- the reaction Mo((CH3)3CN)2(N(CH3)2)2* → Mo((CH3)3CN)(N(CH3)2)2* + (CH3)3CN* on Mo(321) precovered with 7.8 O per nm², 1.67 nm² cell: r2SCAN+rVV10//rev-vdW-DF2 (remark: the same calculation in rev-vdW-DF2 missed its lab check on clean surfaces' barriers) energy of the transition state relative to the gas-phase reactant -2.68 eV
- reaction Rh(C2H4)2(Cp)* → Rh(C2H4)(Cp)* + C2H4* on Rh(111) precovered with 5.1 O per nm², cell cross-section 1.57 nm^2: optB88-vdW//rev-vdW-DF2 (remark: the same calculation in rev-vdW-DF2 missed its lab check on clean surfaces' barriers; any barrier to entering the layer is left out; only an estimate, as no saddle converged) energy of the transition state relative to the gas-phase reactant -0.02 eV